Calculations on CuYCaTe3 (#11) with r2SCAN+rVV10 yield a principal component of the electric field gradient at the copper site of 0.39 ×10²¹ V/m², an EFG asymmetry parameter η at the Cu site of 0.73, a magnitude of the Cu quadrupole coupling constant of 2.06 MHz and a highest Cu NQR frequency of 1.12 MHz.